At the DFT-HSE06 level, a complex of a H interstitial and Hf-site Ca in monoclinic HfO2 (charge 0, spin 1/2, about C1 symmetry, nucleus: Ca with 1 H at 2.18 Å and 7 O at 2.21 to 2.48 Å, part of the defect, 2.48 Å from the atom with the most spin) (remark: this charge is never the stable one; the isotropic part lacks core polarization) shows a ⁴³Ca Fermi-contact hyperfine constant of -0.28 MHz and an anisotropic ⁴³Ca hyperfine constant b (A∥ = a + 2b) of -1.24 MHz.
According to PBEsol on HSE06 geometries, a complex of Zr-site Ca and O-site C in monoclinic ZrO2 [P21/c] (charge -1, spin 1/2, on the O site with 3 Zr at a mean 2.09 Å, about C1 symmetry, nucleus: Ca with 6 O at 2.21 to 2.42 Å, part of the defect, 2.99 Å from the atom with the most spin) (remark: the isotropic part lacks core polarization) has a ⁴³Ca Fermi-contact hyperfine constant of 0.50 MHz and an anisotropic ⁴³Ca hyperfine constant b (A∥ = a + 2b) of -0.07 MHz.